Computed values

Pr3WO9B [P63]; r2SCAN; enthalpy of formation -3.2 eV atom⁻¹
Zn5Cu2Pt [I4/mmm]; r2SCAN; enthalpy of formation -0.3 eV atom⁻¹
Cu2Ag2Au5 [C2/m]; r2SCAN; enthalpy of formation 0.0 eV atom⁻¹
Pt4Ru2W [C2/m]; r2SCAN; enthalpy of formation -0.1 eV atom⁻¹
Li3Ce2ZrSe6 [C2/m]; r2SCAN; enthalpy of formation -1.8 eV atom⁻¹
Ra2TiTaO6 [I4/mmm]; r2SCAN+U; enthalpy of formation -3.3 eV atom⁻¹
Ga2InTi6 [P42/mnm]; r2SCAN; enthalpy of formation -0.3 eV atom⁻¹
HgTlRbCl4 [P21/m]; r2SCAN+rVV10; enthalpy of formation -1.4 eV atom⁻¹
CuBi5S8 [F-43m]; r2SCAN+rVV10; enthalpy of formation -0.3 eV atom⁻¹
Cu2BiO4 [I41/a]; r2SCAN; enthalpy of formation -0.9 eV atom⁻¹
ordered TlSe0.5S0.5 [Fmmm]; r2SCAN+rVV10; enthalpy of formation -0.3 eV atom⁻¹
PtPdAgF6 [P42nm]; r2SCAN; enthalpy of formation -1.3 eV atom⁻¹